Calculated properties

Task: estimate the r²SCAN+D3(BJ)-ATM result for the (100) face of LaMgNO in Pca21 (5.7 Å slab).
Answer: CBM depth below vacuum 1.49 eV

Task: estimate the HSE result for the (100) surface of TaNb2O6 in P42/mnm (9.8 Å film).
Answer: CBM depth below vacuum 4.30 eV

Q: What does GGA-PBEsol give for the (110) face of NbLaO4 in Cmc21 (7.6 Å slab)?
A: The CBM depth below vacuum is 2.24 eV.

Task: estimate the GGA-PBEsol result for the (001) surface of Mg2GeO4 in Fddd (8.1 Å film).
Answer: CBM depth below vacuum 3.84 eV

Task: estimate the r²SCAN+D3(BJ)-ATM result for the (010) face of K2HOBr in P21/m (6.3 Å slab).
Answer: CBM depth below vacuum 1.04 eV

Task: estimate the PBEsol+D3 result for the (100) face of Cd2OSe in Pnma (12.0 Å slab).
Answer: CBM depth below vacuum 4.93 eV

Q: What does optPBE-vdW give for the (110) face of ordered NaBr0.2I0.8 in I4/mmm (12.7 Å slab)?
A: The CBM depth below vacuum is 2.49 eV.

Task: estimate the HSEsol result for the (001) surface of SnGe2 in Imma (6.0 Å film, hydrogen-capped) (remark: doubtful: this k-mesh is coarse for a metal).
Answer: CBM depth below vacuum 3.43 eV

Task: estimate the TASK result for the (010) face of CdAg2SiSeTe3 in Cm (8.8 Å slab).
Answer: CBM depth below vacuum 3.74 eV

Q: What does HSE give for the (110) face of BiCuSF2 in Cmcm (3.7 Å slab)?
A: The CBM depth below vacuum is 2.89 eV.

Task: estimate the GGA-PBEsol result for the (110) face of Cu3Ag2F8 in C2/m (10.2 Å slab).
Answer: CBM depth below vacuum 6.16 eV

Q: What does HSE give for the (110) face of Cs2Sb in Pnma (8.8 Å slab)?
A: The CBM depth below vacuum is 1.25 eV.

Task: estimate the r²SCAN result for the (010) face of Al3In2P4Sb in Cm (6.1 Å slab).
Answer: CBM depth below vacuum 4.80 eV

Task: estimate the HSE result for the (11-20) face of Hg3Cd2S2Te3 in R3m (6.6 Å slab).
Answer: CBM depth below vacuum 3.96 eV

Task: estimate the HISS+SOC result for the (010) face of HgCd2O3 in Imm2 (21.7 Å slab).
Answer: CBM depth below vacuum 5.65 eV

Task: estimate the r²SCAN result for the (010) face of HgTi2Br4 in C2/m (6.9 Å slab).
Answer: CBM depth below vacuum 4.02 eV

Q: What does MGGAC give for the (100) face of WTi2CaO8 in C2/m (3.5 Å slab)?
A: The CBM depth below vacuum is 4.37 eV.

Task: estimate the HSE result for the (100) face of ordered Hg0.2Zn0.8Te in I-4m2 (4.4 Å slab).
Answer: CBM depth below vacuum 3.08 eV

Task: estimate the HSE12 result for the (11-20) surface of CsKZn2As2 in P-3m1 (10.5 Å film).
Answer: CBM depth below vacuum 2.23 eV

Q: What does r²SCAN+D3(BJ) give for a sheet of HfPt4S4Se6 in C2/m (2 layers)?
A: The CBM depth below vacuum is 4.80 eV.

Task: estimate the r²SCAN+D3(BJ)-ATM result for the (100) face of TaZrAlO6 in P42nm (7.0 Å slab).
Answer: CBM depth below vacuum 4.31 eV

Task: estimate the GGA-PBEsol result for the S_Se defect (next to 2 Hf and 1 Te) in a sheet of HfTeSe4 (1 out of 24).
Answer: CBM depth below vacuum 4.52 eV

Q: What does HSE give for the (11-20) face of HgCaBr2 in R-3m (14.5 Å slab) (remark: doubtful: the result may owe much to the strain of another method's geometry)?
A: The CBM depth below vacuum is 2.39 eV.

Q: What does HSE12+SOC give for the (100) face of CdPb3S4 in Imm2 (4.1 Å slab)?
A: The CBM depth below vacuum is 2.79 eV.

Task: estimate the DFT-LDA result for the (110) face of HgCu2GeS2Te2 in Fmm2 (8.7 Å slab) (remark: doubtful: the cells may differ in a second way, such as a distortion that only some of them made, so their differences needn't come from the stated change).
Answer: CBM depth below vacuum 4.74 eV

Task: estimate the r²SCAN result for a nanosheet of MnMg2Cl6.
Answer: CBM depth below vacuum 3.76 eV

Q: What does HISS+SOC give for the (11-20) face of Sc4C2SSe in P-6m2 (5.2 Å slab) (remark: doubtful: this k-mesh is coarse for a metal)?
A: The CBM depth below vacuum is 3.12 eV.

Q: What does r²SCAN+D3(BJ) give for the (11-20) surface of BaCdOS in P63mc (4.2 Å film)?
A: The CBM depth below vacuum is 1.88 eV.

Q: What does MGGAC give for the (110) face of InBN2 in I-42d (6.3 Å slab)?
A: The CBM depth below vacuum is 3.91 eV.

Task: estimate the DFT-LDA result for a sheet of ScTaS4 in P2/m (2 layers).
Answer: CBM depth below vacuum 6.16 eV

Q: What does r²SCAN give for the (100) face of AlBN2 in P-4m2 (12.6 Å slab)?
A: The CBM depth below vacuum is 2.94 eV.

In experiments on GaSe (phase not stated), the electron affinity is 3.35 eV.
Task: estimate the HSE12s result for a nanosheet of gamma′-GaSe (3-layer-thick film).
Answer: CBM depth below vacuum 3.65 eV